Simulation summary

According to r²SCAN, an O atom (bonded to 2 Ga and 1 Zn; 3.20 Å from the defect) at interstitial H (charge -1; as a hydroxyl; nearest metals Zn at 2.5 Å, Zn at 2.5 Å, Ga at 2.7 Å, In at 2.9 Å and Ga at 3.0 Å) in amorphous InGaZnO4 (remark: not checked against measurements; a learned potential made the glass; it may ionize in a larger cell; metals trap two of the electrons, and in HSE06 such forms are almost never as stable as charge +1; without the cell's charged background, about 0.2 eV higher per unit of positive charge; with the core hole its sign may differ) has a ΔE_B(O 1s, initial state) with respect to the pristine-film O average of -0.54 eV and an O 1s binding energy shift without final-state effects, relative to the same atom in the absence of the defect of -0.11 eV. According to rev-vdW-DF2, the reaction Si2H6* → SiH3SiH2* + H* on Mo(110) precovered with 2.9 (CH3)3CN per nm² (1.75 nm² cell) (remark: not checked against measurements; it may split as it lands; an adsorbed state may be short-lived) has a surface reaction energy ΔE, each adsorbate in its own cell of -2.71 eV.